First-principles data

| Compound | Space group | System | Functional | Median heat-carrier MFP [nm] | κ-weighted median phonon speed [km s⁻¹] | τ_median of heat-conducting phonons [ps] |
|---|---|---|---|---|---|---|
| GaAl2N3 | #9 | at 300 K | DFT (r2SCAN) | 410 | 5.5 | 69 |
| molybdenite (MoS2) | #194 | at 600 K | r2SCAN+rVV10 | 70 | 3.8 | 14 |
| InSnMoO6 | #102 | at 600 K | r2SCAN+U | 23 | 3.6 | 5.8 |
| Ca2CdTeO6 | #14 | at 300 K | DFT (r2SCAN) | 18 | 3.0 | 4.9 |